Crystal  Symmetry  Theory  Mean atomic volume [Å3/atom]
barium lanthanum yttrium oxide Ba3La3YO9  R3, #146  SevenNet-l3i5 (machine-learned potential)  19.6